Computed values

HSE06 run on Ti2Pt2Pd (P4/mbm), neutral Ti vacancy, 30-atom cell finished: DOS within ~0.4 eV of E_F = 0.447 states/eV per atom
MACE-MPA-0 (machine-learned potential) run on AuMgY2 (#123) finished: VRH shear modulus G = 24.57 GPa, Young's modulus (Voigt–Reuss–Hill average) = 63.78 GPa, C11 = 87.41 GPa, C12 = 47.33 GPa, C13 = 42.38 GPa, C33 = 54.37 GPa